Relaxed structures from a DFT study of interstitial Au in GaAl7N8 (Cm)

They can include metastable forms and reference structures, such as a clean host or a free molecule. Learned potentials proposed many of the starting structures, and made any amorphous part.

A periodic cell (Al28AuGa4N32, charge +3), relaxed in r2SCAN with forces of up to 0.19 eV/Å left:
65
Lattice="-5.0094 -6.2314 -5.3961 5.0094 -6.2314 5.3961 -5.0098 -6.2314 5.3975" pbc="T T T"
Al -4.033 -7.746 -2.578
N -4.318 -6.166 -1.764
N -4.046 -9.36 -1.663
Al -2.115 -9.357 -1.666
Al -2.4 -6.064 -1.738
N -1.988 -3.121 -0.117
N -1.951 -12.494 0.035
Ga -0.023 -12.463 0.038
Ga -5.027 -9.352 0.003
N -7.011 -9.346 -0.036
Al -5.033 -6.262 -0.033
N -1.949 -6.201 0.043
Ga -0.019 -6.236 0.041
Al -0.04 -9.35 0.146
N -1.882 -9.349 0.158
Al -2.661 -4.662 0.826
N -4.412 -10.951 0.895
Al -7.511 -10.908 0.891
Al -2.529 -10.926 0.926
N 0.627 -10.905 0.934
N -4.411 -7.751 0.893
Al -2.527 -7.772 0.927
N 0.63 -7.798 0.932
N 0.623 -4.593 0.93
N 0.601 -1.653 0.958
Au -0.826 -3.075 2.161
N -2.328 -14.131 2.672
N -7.045 -13.953 2.686
Al -5.068 -13.963 2.667
N -6.871 -10.871 2.654
Al -4.993 -10.893 2.653
N -1.904 -10.945 2.702
Al -0.012 -10.93 2.694
Al -4.989 -7.801 2.655
Al -0.011 -7.77 2.693
N -1.901 -7.746 2.702
N -2.271 -4.535 2.68
Al 0.955 -4.725 2.792
N 0.592 -9.351 3.499
N -4.38 -9.347 3.524
Al -2.49 -9.345 3.526
Al 2.476 -9.347 3.491
N -4.792 -15.582 3.639
N -4.44 -12.451 3.572
Al -2.523 -12.475 3.577
Al 2.599 -6.391 3.65
N 0.683 -6.298 3.627
N -4.426 -6.242 3.571
Al -2.51 -6.21 3.579
Al -2.897 -15.574 3.725
Al -5.015 -9.358 5.229
N -1.921 -12.49 5.347
Ga -0.031 -9.351 5.313
N -1.966 -9.35 5.327
N -1.928 -6.206 5.354
Al -0.027 -6.205 5.36
Al -2.417 -10.911 6.173
Al -2.397 -7.792 6.183
Al 2.338 -7.8 6.212
Al -2.498 -14.017 6.288
N 0.477 -10.94 6.282
N 0.467 -7.759 6.273
N -1.859 -14.053 8.053
N -2.034 -10.977 8.072
Al -0.066 -10.967 8.065

A periodic cell (Al28AuGa4N32, charge +3, atomic moments summing to 1.6 μB), relaxed in r2SCAN with forces of up to 0.16 eV/Å left:
65
Lattice="-5.0094 -6.2314 -5.3961 5.0094 -6.2314 5.3961 -5.0098 -6.2314 5.3975" pbc="T T T"
Al -4.054 -7.704 -2.67
Al -2.503 -3.115 -1.852
N -4.316 -6.166 -1.776
N -4.176 -9.349 -1.747
Al -2.111 -9.35 -1.718
Al -2.399 -6.078 -1.735
N -1.948 -12.49 0.046
Ga -0.012 -12.463 0.032
N -7.017 -9.348 -0.027
Ga -5.049 -9.348 0.011
Al -5.029 -6.273 -0.046
N -1.947 -6.206 0.047
Ga -0.012 -6.234 0.033
N -1.923 -3.116 0.004
N -1.927 -9.348 0.107
Al -0.062 -9.348 0.13
Al -7.518 -10.902 0.902
N -4.412 -10.94 0.892
Al -2.531 -10.923 0.926
N 0.614 -10.89 0.928
N -4.412 -7.757 0.893
Al -2.531 -7.774 0.926
N 0.615 -7.807 0.928
Al -2.662 -4.694 0.86
N 0.701 -4.63 0.871
N 0.7 -1.604 0.873
Au -0.841 -3.105 2.229
N -2.386 -14.088 2.711
N -7.053 -13.957 2.679
Al -5.055 -13.956 2.67
N -6.874 -10.864 2.676
Al -4.997 -10.885 2.659
N -1.897 -10.935 2.701
Al -0.001 -10.918 2.699
Al -4.997 -7.809 2.66
N -1.897 -7.761 2.7
Al -0.002 -7.779 2.698
Al 0.943 -4.76 2.723
N -2.371 -4.604 2.711
N -4.38 -9.347 3.53
Al -2.489 -9.348 3.529
N 0.627 -9.348 3.523
N -4.801 -15.581 3.632
Al -2.542 -12.452 3.596
N -4.457 -12.439 3.569
N -4.454 -6.255 3.568
N 0.691 -6.298 3.62
Al -2.54 -6.241 3.594
Al -2.901 -15.581 3.731
Al 2.606 -6.384 3.66
Al -4.932 -9.349 5.273
N -1.938 -9.349 5.321
Ga -0.016 -9.35 5.321
N -1.907 -12.507 5.352
N -1.909 -6.188 5.352
Al -0.022 -6.191 5.35
Al -2.382 -10.918 6.16
Al -2.38 -7.778 6.158
Al -2.508 -14.024 6.297
N 0.474 -10.948 6.276
Al 2.342 -7.77 6.252
N 0.469 -7.749 6.275
N -1.865 -14.062 8.072
N -2.043 -10.972 8.075
Al -0.05 -10.973 8.065

A periodic cell (Al28AuGa4N32, charge +1), relaxed in r2SCAN with forces of up to 0.24 eV/Å left:
65
Lattice="-5.0094 -6.2314 -5.3961 5.0094 -6.2314 5.3961 -5.0098 -6.2314 5.3975" pbc="T T T"
Al -4.991 -7.813 -2.731
N -4.406 -9.358 -1.832
Al -2.515 -9.358 -1.762
N -4.423 -6.252 -1.8
Al -2.527 -6.22 -1.775
N -6.885 -12.399 -0.015
Al -5.021 -12.407 -0.008
N -6.97 -9.35 -0.004
Ga -5.026 -9.355 0.005
N -1.907 -9.373 0.026
Al -0.002 -9.361 0.015
Al -5.061 -6.312 -0.033
N -2.001 -6.248 0.023
Ga -0.003 -6.239 0.003
Ga 0.004 -0.037 0.015
Au -0.886 -3.559 0.491
Al -7.518 -10.892 0.902
N -4.392 -10.928 0.924
Al -2.508 -10.935 0.888
N 0.616 -10.889 0.902
N -4.408 -7.773 0.915
Al -2.524 -7.819 0.891
N 0.61 -7.823 0.906
Al -2.81 -4.838 0.983
N 0.81 -4.692 0.97
N 0.838 -1.497 0.959
N -1.92 -14.045 2.676
N -1.871 -10.992 2.651
Al -0.005 -10.973 2.655
N -6.916 -10.892 2.717
Al -4.985 -10.883 2.715
Al -4.996 -7.815 2.698
Al -0.012 -7.751 2.66
N -1.876 -7.739 2.654
N -1.958 -4.709 2.711
Al 0.017 -4.695 2.737
N -6.892 -14.019 2.809
Al -5.027 -14.013 2.79
Al -2.275 -9.369 3.404
N 0.441 -9.36 3.471
Al 2.356 -9.354 3.521
N -4.199 -9.335 3.477
N -4.419 -15.589 3.612
Al -2.521 -15.596 3.598
Al -2.503 -12.489 3.591
N -4.392 -12.443 3.581
N -4.398 -6.268 3.578
Al -2.508 -6.253 3.619
Al 2.499 -6.277 3.617
N 0.603 -6.25 3.608
Al -3.858 -9.209 5.277
N -1.919 -12.525 5.374
N -2.004 -9.331 5.377
Ga 0.09 -9.339 5.387
N 2.289 -9.322 5.376
N 3.046 -6.284 5.413
Al -2.515 -14.045 6.297
Al 2.316 -7.732 6.345
Al -2.278 -10.998 6.367
N 0.35 -11.014 6.365
Al -2.263 -7.652 6.405
N 0.409 -7.693 6.376
N -1.907 -14.058 8.103
N -1.908 -10.928 8.187
Al -0.043 -10.93 8.194

A periodic cell (Al28AuGa4N32, charge -1), relaxed in r2SCAN with forces of up to 0.17 eV/Å left:
65
Lattice="-5.0094 -6.2314 -5.3961 5.0094 -6.2314 5.3961 -5.0098 -6.2314 5.3975" pbc="T T T"
Al -5.037 -7.723 -2.787
N -4.569 -9.338 -1.992
Al -7.357 -9.332 -1.931
Al -2.688 -9.331 -1.875
N -4.454 -6.237 -1.794
Al -2.554 -6.243 -1.77
Au -1.108 -10.604 -0.28
Ga -4.926 -9.266 -0.063
N -2.766 -12.464 0.015
Ga -9.583 -12.34 -0.033
N -7.014 -9.298 -0.047
N -2.768 -9.294 0.021
N -1.986 -6.269 0.027
Ga -0.026 -6.311 0.001
N -1.931 -3.08 0.03
Al -0.022 -3.07 -0.007
N 0.567 -4.648 0.827
N 0.734 -7.832 0.905
Al -2.684 -7.737 0.942
Al -2.532 -4.672 0.879
N 0.655 -1.557 0.874
Al -6.991 -10.978 1.003
N -4.845 -10.926 1.021
N -4.597 -7.663 0.96
Al -2.967 -10.931 1.068
N -1.889 -13.958 2.627
Al 0.043 -10.908 2.628
N -1.892 -7.851 2.63
Al -0.016 -7.848 2.61
N -1.889 -4.692 2.628
Al -0.045 -4.697 2.584
Al -5.032 -14.078 2.742
N -6.948 -14.032 2.73
N -1.963 -10.907 2.687
Al -5.031 -7.762 2.75
N -6.854 -10.912 2.927
Al -5.051 -10.913 2.887
N 0.469 -6.251 3.437
N -4.214 -15.572 3.5
N -4.211 -6.273 3.455
Al -2.354 -6.264 3.545
N -4.386 -12.511 3.569
Al -2.502 -12.474 3.584
N 0.586 -9.352 3.557
N -4.411 -9.319 3.606
Al -2.518 -9.34 3.577
Al 2.478 -9.341 3.633
Al 2.355 -6.217 3.566
N -1.784 -6.319 5.333
Al 0.165 -6.328 5.342
Al -4.097 -15.696 5.417
N -1.924 -12.421 5.362
Al -0.051 -12.408 5.38
N -1.993 -9.364 5.364
Ga -0.062 -9.396 5.385
Al -2.563 -10.9 6.24
Al -2.373 -13.939 6.341
N 0.594 -10.941 6.308
Al -2.433 -7.792 6.28
Al 2.359 -7.811 6.311
N 0.474 -7.883 6.369
N -3.826 -17.184 6.551
N -1.978 -10.907 8.02
Al 0.036 -10.922 8.131
N -1.912 -13.995 8.17

A periodic cell (Al28AuGa4N32, charge -3), relaxed in r2SCAN with forces of up to 0.31 eV/Å left:
65
Lattice="-5.0094 -6.2314 -5.3961 5.0094 -6.2314 5.3961 -5.0098 -6.2314 5.3975" pbc="T T T"
Al -4.995 -7.792 -2.753
N -4.402 -6.207 -2.031
N -4.391 -9.345 -1.857
Al -2.54 -6.204 -1.854
Al -2.459 -9.321 -1.781
Ga -0.322 -6.562 -0.26
Al -4.613 -6.265 -0.071
N -2.126 -2.92 -0.051
Ga -0.032 -12.45 0.009
N -1.977 -12.395 -0.007
N -6.909 -9.3 0.046
Ga -4.993 -9.324 0.013
N -1.944 -9.315 0.04
Al -0.026 -9.216 0.022
N -2.729 -6.136 -0.018
Al -0.199 -3.099 -0.039
N -6.936 -12.442 0.075
Al -5.041 -12.414 0.082
N -0.548 -4.685 0.778
N -4.396 -10.897 0.937
Al -2.514 -10.858 0.91
Al -7.523 -10.844 0.913
N 0.605 -10.833 0.861
Al -2.506 -7.742 0.902
Al -2.424 -4.58 0.913
N 0.592 -1.648 0.865
N -4.383 -7.846 1.016
N 0.81 -7.976 1.096
Al 0.014 -10.856 2.639
N -6.937 -14.003 2.675
N -1.86 -14.005 2.663
N -6.871 -10.859 2.712
Al -4.953 -10.862 2.724
N -1.858 -10.823 2.676
Al 0.026 -7.767 2.734
N -1.873 -7.748 2.713
Al -0.206 -4.637 2.727
Al -5.02 -13.923 2.809
Al -4.964 -7.776 2.751
N -2.105 -4.607 2.863
N -4.194 -12.362 3.461
Al 2.499 -9.273 3.55
Al 2.502 -6.116 3.494
Al -2.338 -12.41 3.595
Al -2.477 -9.326 3.633
N 0.63 -9.342 3.556
N -4.325 -6.258 3.62
Al -2.499 -15.452 3.683
N -4.338 -15.432 3.678
N -4.389 -9.331 3.656
Al -2.475 -6.234 3.672
N 0.505 -6.204 3.701
N -1.475 -12.557 5.231
N -1.819 -9.29 5.379
Ga 0.133 -9.189 5.384
Al -2.35 -13.886 6.346
Al -2.516 -7.822 6.296
Al 2.449 -7.667 6.319
Al -1.524 -10.919 6.381
N 0.447 -10.802 6.413
N 0.585 -7.661 6.407
Au -3.612 -11.691 6.585
N -1.807 -13.973 8.165
Al 0.251 -10.821 8.289
N -1.578 -10.79 8.353

A periodic cell (Al28AuGa4N32, charge -2, atomic moments summing to 0.6 μB), relaxed in r2SCAN with forces of up to 0.14 eV/Å left:
65
Lattice="-5.0094 -6.2314 -5.3961 5.0094 -6.2314 5.3961 -5.0098 -6.2314 5.3975" pbc="T T T"
Al -5.017 -7.72 -2.807
N -4.585 -9.345 -1.99
Al -7.298 -9.322 -1.946
Al -2.687 -9.33 -1.858
N -4.443 -6.24 -1.789
Al -2.548 -6.248 -1.769
Au -1.082 -10.425 -0.343
N -6.993 -9.296 -0.05
Ga -4.919 -9.262 -0.039
N -1.993 -6.274 0.033
Ga -0.028 -6.333 -0.005
N -1.928 -3.079 0.032
Al -0.011 -3.084 -0.001
Ga -9.757 -12.372 0.07
N -2.887 -9.274 0.063
N 0.559 -4.671 0.816
N 0.758 -7.832 0.906
Al -2.533 -4.67 0.89
N 0.736 -1.646 0.9
Al -6.982 -10.994 1
N -4.853 -10.939 1.03
Al -2.943 -10.923 1.03
Al -2.725 -7.723 0.962
N -4.642 -7.627 0.992
N -1.868 -13.942 2.61
Al 0.031 -10.935 2.583
Al -0.022 -7.858 2.601
N -1.907 -7.842 2.635
N -1.883 -4.71 2.633
Al -0.04 -4.71 2.58
Al -5.014 -14.086 2.739
N -6.932 -14.033 2.738
N -1.977 -10.902 2.674
Al -5.043 -7.747 2.785
N -6.854 -10.915 2.933
Al -5.046 -10.916 2.878
N 0.462 -6.266 3.413
N -4.133 -15.548 3.461
N 0.579 -9.371 3.542
N -4.244 -6.27 3.527
N -4.384 -12.512 3.567
Al -2.5 -12.471 3.569
N -4.414 -9.323 3.608
Al -2.52 -9.342 3.572
Al 2.47 -9.348 3.631
Al -2.386 -6.263 3.58
Al 2.344 -6.217 3.555
N -1.926 -12.419 5.345
N -1.759 -6.33 5.336
Al 0.18 -6.33 5.334
Al -4.035 -15.691 5.39
Al -0.056 -12.393 5.382
N -1.973 -9.38 5.351
Ga -0.048 -9.404 5.379
N 2.187 -6.215 5.383
Al -2.571 -10.903 6.228
Al -2.351 -13.936 6.342
N 0.596 -10.941 6.327
Al -2.404 -7.805 6.279
Al 2.375 -7.783 6.295
N 0.481 -7.891 6.364
N -3.814 -17.18 6.529
N -2 -10.926 8
N -1.92 -14.005 8.177
Al 0.039 -10.908 8.178

A periodic cell (Al28AuGa4N32, atomic moments summing to 0.7 μB), relaxed in r2SCAN with forces of up to 0.36 eV/Å left:
65
Lattice="-5.0094 -6.2314 -5.3961 5.0094 -6.2314 5.3961 -5.0098 -6.2314 5.3975" pbc="T T T"
Al -4.981 -7.833 -2.742
N -4.383 -9.363 -1.81
Al -2.499 -9.364 -1.761
N -4.415 -6.258 -1.808
Al -2.52 -6.224 -1.787
N -6.879 -12.398 -0.034
Al -5.025 -12.392 -0.032
N -6.968 -9.363 -0.001
Ga -5.021 -9.361 0.007
N -1.9 -9.363 0.031
Al 0 -9.364 0.014
Al -5.026 -6.333 -0.032
N -1.982 -6.222 0.015
Ga 0.005 -6.202 0.014
Ga 0.006 -0.062 0.012
Au -0.974 -3.128 0.737
Al -7.526 -10.91 0.892
N -4.392 -10.932 0.929
Al -2.51 -10.924 0.89
N 0.608 -10.9 0.89
N -4.392 -7.792 0.93
Al -2.51 -7.803 0.891
N 0.607 -7.827 0.89
Al -2.751 -4.773 0.928
Al -0.022 -10.983 2.641
Al -0.021 -7.743 2.642
N -1.966 -14.019 2.704
N -1.887 -10.987 2.657
N -6.919 -10.898 2.701
Al -4.99 -10.888 2.718
Al -4.99 -7.837 2.719
N -1.887 -7.74 2.657
N -1.965 -4.707 2.704
Al 0.027 -4.66 2.651
N -6.883 -14.027 2.811
Al -5.025 -14.014 2.798
Al -2.304 -9.364 3.432
N 0.41 -9.363 3.412
N -4.218 -9.363 3.519
Al 2.336 -9.362 3.497
N -4.414 -15.594 3.612
Al -2.522 -15.595 3.603
Al -2.513 -12.476 3.608
N -4.399 -12.442 3.581
N -4.397 -6.283 3.581
Al -2.511 -6.25 3.609
Al 2.489 -6.27 3.609
N 0.594 -6.235 3.588
N 2.139 -9.362 5.313
N -1.87 -12.56 5.361
Al -3.914 -9.366 5.364
N -2.003 -9.363 5.38
Ga 0.103 -9.363 5.36
N 3.029 -6.273 5.411
Al -2.517 -14.048 6.287
Al 2.255 -7.718 6.324
N -4.094 -11.042 6.365
Al -2.217 -11.048 6.379
N 0.362 -11.045 6.373
N -4.095 -7.686 6.365
Al -2.217 -7.68 6.379
N 0.36 -7.68 6.373
N -1.91 -14.058 8.097
N -1.872 -10.932 8.206
Al -0.014 -10.943 8.193

A periodic cell (Al28AuGa4N32, charge +2, atomic moments summing to 0.8 μB), relaxed in r2SCAN with forces of up to 0.35 eV/Å left:
65
Lattice="-5.0094 -6.2314 -5.3961 5.0094 -6.2314 5.3961 -5.0098 -6.2314 5.3975" pbc="T T T"
Al -4.994 -7.794 -2.646
N -4.402 -9.363 -1.819
Al -2.514 -9.363 -1.754
N -4.411 -6.24 -1.791
Al -2.515 -6.214 -1.779
N -6.926 -12.439 -0.01
Al -5.047 -12.423 -0.018
N -6.971 -9.363 0.003
Ga -5.027 -9.361 0.015
N -1.904 -9.364 0.028
Al -0.002 -9.364 0.016
Al -5.048 -6.302 -0.019
N -1.976 -6.213 0.017
Ga -0.017 -6.226 -0.002
Ga -0.019 -0.038 -0.004
Au -0.847 -3.143 0.695
N -4.402 -10.951 0.908
Al -7.522 -10.907 0.901
Al -2.516 -10.927 0.879
N 0.614 -10.913 0.9
N -4.401 -7.773 0.908
Al -2.515 -7.8 0.879
N 0.614 -7.815 0.901
N 0.759 -1.595 0.949
Al -2.742 -4.812 0.975
N 0.761 -4.667 0.951
N -1.868 -10.997 2.642
N -1.868 -7.729 2.642
N -1.934 -14.032 2.704
Al -0.004 -10.973 2.654
N -6.913 -10.899 2.708
Al -4.994 -10.905 2.688
Al -4.994 -7.82 2.687
Al -0.004 -7.753 2.654
N -1.934 -4.695 2.704
N -6.913 -14.026 2.795
Al -5.04 -14.024 2.794
Al 0.017 -4.701 2.752
N -4.203 -9.362 3.439
Al -2.263 -9.363 3.359
N 0.462 -9.363 3.471
Al 2.377 -9.362 3.501
N -4.424 -15.594 3.614
Al -2.531 -15.594 3.615
Al -2.512 -12.472 3.606
N -4.399 -12.448 3.577
N -4.399 -6.277 3.576
Al -2.513 -6.255 3.606
N 0.599 -6.255 3.607
Al 2.495 -6.281 3.617
Al -3.839 -9.359 5.198
N -1.917 -12.517 5.386
N -2.004 -9.362 5.359
Ga 0.09 -9.363 5.375
N 2.337 -9.359 5.372
N 3.032 -6.283 5.413
Al -2.512 -14.05 6.297
Al -2.272 -11.004 6.387
N 0.397 -11.009 6.364
Al -2.268 -7.721 6.388
N 0.395 -7.716 6.366
Al 2.269 -7.686 6.371
N -1.903 -14.057 8.104
N -1.904 -10.932 8.19
Al -0.031 -10.933 8.188

A periodic cell (Al28AuGa4N32, charge +4, atomic moments summing to 0.8 μB), relaxed in r2SCAN with forces of up to 0.16 eV/Å left:
65
Lattice="-5.0094 -6.2314 -5.3961 5.0094 -6.2314 5.3961 -5.0098 -6.2314 5.3975" pbc="T T T"
Al -4.052 -7.701 -2.604
N -4.324 -6.151 -1.758
N -4.177 -9.349 -1.724
Al -2.114 -9.35 -1.702
Al -2.409 -6.063 -1.732
N -1.949 -12.491 0.041
Ga -0.024 -12.45 0.034
N -7.022 -9.348 -0.025
Ga -5.062 -9.348 0.02
N -1.948 -6.204 0.042
Ga -0.023 -6.247 0.034
N -1.945 -3.116 -0.036
N -1.92 -9.348 0.114
Al -0.053 -9.348 0.134
Al -2.678 -4.694 0.839
Al -7.519 -10.905 0.902
N -4.413 -10.944 0.881
Al -2.532 -10.923 0.923
N 0.617 -10.896 0.936
N -4.413 -7.751 0.881
Al -2.532 -7.773 0.922
N 0.618 -7.801 0.936
N 0.613 -4.584 0.933
N 0.609 -1.651 0.937
Au -0.798 -3.11 2.08
Al -4.982 -10.9 2.644
Al -4.981 -7.795 2.645
N -2.259 -14.148 2.679
N -7.069 -13.956 2.688
Al -5.078 -13.961 2.677
N -6.862 -10.869 2.672
N -1.896 -10.943 2.696
Al -0.007 -10.915 2.7
N -1.896 -7.752 2.696
Al -0.006 -7.781 2.7
N -2.249 -4.544 2.679
Al 0.951 -4.763 2.789
N -4.364 -9.348 3.494
Al -2.476 -9.347 3.517
N 0.616 -9.348 3.529
Al 2.495 -9.348 3.513
N -4.782 -15.58 3.633
N -4.421 -12.458 3.57
Al -2.502 -12.472 3.585
N 0.684 -6.313 3.638
N -4.419 -6.237 3.57
Al -2.5 -6.221 3.584
Al -2.882 -15.58 3.727
Al 2.6 -6.4 3.664
Al -4.956 -9.35 5.19
N -1.966 -9.348 5.326
Ga -0.03 -9.349 5.33
N -1.93 -12.491 5.362
Al -0.032 -12.493 5.365
N -1.931 -6.205 5.362
Al -0.033 -6.203 5.365
Al -2.404 -10.906 6.178
Al -2.4 -7.791 6.178
Al 2.329 -7.77 6.234
Al -2.509 -14.021 6.299
N 0.469 -10.943 6.294
N 0.466 -7.753 6.293
N -1.853 -14.058 8.069
N -2.058 -10.972 8.084
Al -0.071 -10.967 8.073

A periodic cell (Al28AuGa4N32, charge +5), relaxed in r2SCAN with forces of up to 0.20 eV/Å left:
65
Lattice="-5.0094 -6.2314 -5.3961 5.0094 -6.2314 5.3961 -5.0098 -6.2314 5.3975" pbc="T T T"
Al -4.049 -7.7 -2.606
Al -2.49 -3.116 -1.87
N -4.433 -9.348 -1.829
N -4.324 -6.154 -1.758
Al -1.923 -9.348 -1.722
Al -2.415 -6.065 -1.723
N -1.948 -12.487 0.044
Ga -0.026 -12.446 0.034
N -7.058 -9.348 -0.006
Ga -5.11 -9.348 0.016
N -1.949 -6.209 0.044
Ga -0.026 -6.249 0.034
N -1.932 -9.348 0.09
N -1.902 -3.116 0.081
Al -0.05 -9.348 0.162
Al -7.528 -10.907 0.918
N -4.418 -10.934 0.863
Al -2.536 -10.915 0.914
N 0.613 -10.9 0.943
N -4.418 -7.762 0.863
Al -2.536 -7.781 0.914
N 0.613 -7.796 0.943
Al -2.702 -4.729 0.853
N 0.611 -4.581 0.934
N 0.611 -1.652 0.935
Au -0.819 -3.118 1.998
Al -4.974 -10.899 2.633
Al -4.974 -7.796 2.633
N -2.257 -14.155 2.68
N -7.079 -13.966 2.698
Al -5.067 -13.938 2.67
N -6.853 -10.87 2.693
N -1.887 -10.939 2.689
Al 0.002 -10.916 2.708
N -1.887 -7.756 2.689
Al 0.002 -7.779 2.707
N -2.259 -4.541 2.68
Al 0.961 -4.764 2.789
N -4.35 -9.347 3.468
Al -2.464 -9.348 3.503
N -4.813 -15.579 3.627
N -4.407 -12.457 3.569
Al -2.486 -12.461 3.591
N 0.643 -9.348 3.55
N 0.685 -6.31 3.638
N -4.407 -6.239 3.569
Al -2.486 -6.235 3.591
Al -2.89 -15.579 3.74
Al 2.595 -6.4 3.674
Al -4.859 -9.348 5.172
N -1.976 -9.348 5.321
Ga -0.037 -9.348 5.334
N -1.934 -12.494 5.371
Al -0.039 -12.502 5.357
N -1.934 -6.202 5.371
Al -0.039 -6.193 5.357
Al -2.384 -10.906 6.182
Al -2.385 -7.79 6.182
Al 2.307 -7.734 6.25
Al -2.518 -14.02 6.314
N 0.453 -10.948 6.29
N 0.453 -7.747 6.29
N -1.844 -14.057 8.088
N -2.07 -10.961 8.094
Al -0.057 -10.988 8.066

A periodic cell (Al28AuGa4N32, charge +3, atomic moments summing to 1.6 μB), relaxed in r2SCAN with forces of up to 0.14 eV/Å left:
65
Lattice="-5.0094 -6.2314 -5.3961 5.0094 -6.2314 5.3961 -5.0098 -6.2314 5.3975" pbc="T T T"
Ga -4.891 -6.229 -5.24
Al -4.99 -7.796 -2.629
N -4.386 -9.383 -1.837
Al -2.492 -9.365 -1.805
N -4.419 -6.202 -1.805
Al -2.518 -6.222 -1.806
N -6.99 -9.35 0.027
Ga -5.055 -9.374 -0.026
N -1.905 -9.363 -0.01
Al -0.006 -9.34 0.002
N -1.954 -6.225 -0.014
Ga -0.012 -6.241 -0.004
N -1.811 -3.109 0.05
N -7.051 -12.456 0.05
Al -5.171 -12.442 0.056
Al 0.123 -3.133 0.136
N -4.433 -7.765 0.812
Al -2.578 -7.799 0.767
N -4.396 -10.964 0.868
Al -2.517 -10.907 0.867
Al -2.505 -4.676 0.873
Al -7.542 -10.87 0.953
N 0.601 -10.833 0.965
N 0.556 -7.821 0.955
N 0.605 -4.697 0.972
N 0.622 -1.593 0.997
Al -4.905 -11.052 2.635
Al -4.613 -7.799 2.625
Al -0.401 -7.791 2.556
N -6.909 -14.02 2.728
Al -5.028 -14.019 2.744
N -6.817 -10.972 2.678
N -1.973 -10.931 2.688
Al -0.055 -10.918 2.701
N -2.294 -7.797 2.662
Al -0.061 -4.659 2.702
N -1.983 -4.648 2.698
N -1.866 -14.028 2.764
N 0.143 -9.278 3.549
Al -2.511 -15.556 3.634
N -4.39 -15.532 3.619
N -4.355 -12.511 3.583
Al -2.483 -12.487 3.634
Al -6.589 -9.431 3.584
N -4.557 -9.414 3.622
Al -2.556 -9.42 3.621
N 0.078 -6.293 3.589
N -4.54 -6.172 3.586
Al -2.539 -6.172 3.633
Au 1.649 -7.761 4.059
N -1.921 -12.462 5.425
Al -0.028 -12.446 5.374
N -2.095 -9.361 5.431
Ga -0.162 -9.388 5.447
N 3.129 -6.255 5.418
Al -2.535 -14.017 6.299
Al -2.53 -10.951 6.346
N 0.625 -10.916 6.266
N 0.595 -7.761 6.308
Al -2.528 -7.793 6.366
Al 2.575 -7.801 6.419
N -1.696 -14.025 8.022
Al 0.118 -10.759 8.03
N -1.793 -10.844 8.064
Al -1.54 -12.383 8.966

A periodic cell (Al28AuGa4N32, charge +2, atomic moments summing to 0.8 μB), relaxed in r2SCAN with forces of up to 0.18 eV/Å left:
65
Lattice="-5.0094 -6.2314 -5.3961 5.0094 -6.2314 5.3961 -5.0098 -6.2314 5.3975" pbc="T T T"
Al -3.804 -7.944 -2.633
N -4.156 -9.485 -1.786
N -4.292 -6.235 -1.844
Al -2.267 -6.118 -1.792
Al -2.214 -9.544 -1.717
N -6.983 -9.329 -0.076
Ga -5.015 -9.348 -0.06
Al -0.012 -9.344 0.039
Al -5.027 -6.255 -0.045
N -1.985 -6.216 0.025
N -1.945 -3.088 -0.047
N -1.88 -9.359 0.078
Ga -0.055 -6.213 0.064
Al -7.535 -10.878 0.85
N -4.421 -10.934 0.898
Al -2.542 -10.911 0.896
N 0.601 -10.886 0.89
N -4.429 -7.767 0.872
Al -2.539 -7.792 0.891
N 0.613 -7.808 0.893
Al -2.526 -4.639 0.881
N 0.587 -4.609 0.905
N 0.747 -1.567 0.877
Au -0.883 -13.519 2.302
N -6.925 -10.843 2.622
Al -5.056 -10.825 2.646
N -6.96 -14.041 2.687
Al -4.885 -14.022 2.676
N -2.74 -14.033 2.678
N -1.946 -10.911 2.696
Al -0.007 -10.888 2.655
Al -5.036 -7.786 2.65
N -1.914 -7.78 2.668
Al -0.022 -7.789 2.664
N -1.914 -4.616 2.67
Al 0.005 -4.643 2.682
N 0.606 -9.352 3.502
Al -2.549 -9.319 3.54
Al 2.496 -9.325 3.531
N -4.378 -6.251 3.5
Al 2.459 -6.257 3.508
Al -2.492 -6.213 3.526
N 0.566 -6.232 3.535
N -4.614 -15.663 3.601
Al -2.69 -15.654 3.603
N -4.625 -12.378 3.583
N -4.441 -9.314 3.57
Al -2.747 -12.343 3.651
N -1.941 -12.453 5.335
N -1.994 -9.378 5.327
Ga -0.067 -9.416 5.297
N -1.915 -6.155 5.316
Al -0.039 -6.163 5.309
N 3.001 -6.237 5.33
Al -5.024 -9.334 5.368
Al -2.273 -7.753 6.147
Al 2.241 -7.808 6.097
N 0.598 -10.945 6.247
N 0.372 -7.762 6.19
Al -2.51 -14.011 6.251
Al -2.535 -10.908 6.265
N -1.918 -14.021 8.04
N -1.872 -10.996 8.012
Al -0.013 -10.978 8.013
Ga -0.002 -12.421 10.694
